Computed values

PBEsol run on Si: the Si(001) surface with 2 Ge and 3 H added, structure a3470f finished: energy from the start = 0.84 eV